First-principles data

compound & space group & method & bulk modulus B0 [GPa] \\
\hline
KTaP2O6(P2O7) & P212121 & r²SCAN & 34 \\
ScVRh2Sb2 & Pmn21 & r²SCAN & 141 \\
Mn3CrO6 & P1, triclinic & r²SCAN+U & 191 \\
CaRu2Ga2C & P4/mmm & r²SCAN & 151 \\
Mg4NiAg3 & P4/mmm & r²SCAN & 76 \\
LaBi3Ni4O12 & P1, triclinic & r²SCAN+U & 136 \\
K4SiO4 (potassium orthosilicate) & P21/c, monoclinic & r²SCAN & 39 \\
ZrNbB4 & Immm, orthorhombic & r²SCAN & 268 \\
BaAl2Ti2O8 & P-3 & r²SCAN & 77 \\
C7H3KN2O6 & C2/c, monoclinic & r²SCAN+rVV10 & 18 \\
RbAg2AuS2 & C2/m & r²SCAN+rVV10 & 19 \\
Pd3ZnSb8 & R-3 & r²SCAN & 83 \\
C12H8O2 & P21/c & r²SCAN+rVV10 & 15 \\
La4N3 & R-3m & r²SCAN+rVV10 & 73 \\
Hf6C & P-31m, trigonal & r²SCAN & 124 \\
Cu(OH)F (copper hydroxide fluoride) & P21/c, monoclinic & r²SCAN+rVV10 & 83 \\
Ta3W2Mo4 & P-3m1, trigonal & r²SCAN & 263 \\
Li2CdSiO4 & Pmn21, orthorhombic & r²SCAN & 90 \\
Nb5Sn & Cmmm, orthorhombic & r²SCAN & 169 \\
ScGeSe & P4/nmm, tetragonal & r²SCAN & 84 \\
C8H5NO6 & C2/c, monoclinic & r²SCAN+rVV10 & 17 \\
BaSr2F6 & I4/mmm, tetragonal & r²SCAN & 69 \\
Y3VB7 & Cmcm, orthorhombic & r²SCAN & 166 \\
Y4Si2C & C2/m, monoclinic & r²SCAN & 80 \\